HSE06 + SOC run on TlScSe2 (R-3m), holes finished: Seebeck coefficient (1e+18 cm⁻³ doping, 600 K) = 422 μV K⁻¹, Seebeck coefficient (1e+19 cm⁻³ doping, 600 K) = 231 μV K⁻¹, Seebeck coefficient (1e+20 cm⁻³ doping, 600 K) = 81 μV K⁻¹
r2SCAN meta-GGA run on YZn12 (I4/mmm) finished: Y root mean square displacement (1D RMSD) at 298 K = 0.075 Å, Zn root mean square displacement (1D RMSD) at 298 K = 0.103 Å
r²SCAN+rVV10 run on TcCl3 (C2/m), at T = 600 K finished: frequency at 50% cumulative lattice thermal conductivity = 52 cm⁻¹, frequency at 90% cumulative lattice thermal conductivity = 116 cm⁻¹
r2SCAN meta-GGA run on TlP5 (Pmc21) finished: calculated direct band gap = 1.49 eV, calculated band gap with SOC = 1.35 eV